Simulation summary

With r²SCAN+rVV10, we obtain for the reaction O-H* + HfCl4 → O-HfCl3* + HCl at a full inhibitor layer of HCOOH (bound by HCOOH + OH* → CHO2* + H2O; 4.1 per nm²), less one molecule per cell, on amorphous SiO$_2$ film surface with an areal OH density of 4.1/nm² (surface cell area 1.45 nm²) (remark: one patch of a glass that a learned potential made; the slab has a lower form) a Bader charge of the reacting O atom at the transition state of -1.50 e, a Bader charge of the reacting H atom at the transition state of 0.48 e, a Bader charge of the reacting Hf atom at the transition state of 2.55 e and a Bader charge of the reacting Cl atom at the transition state of -0.49 e.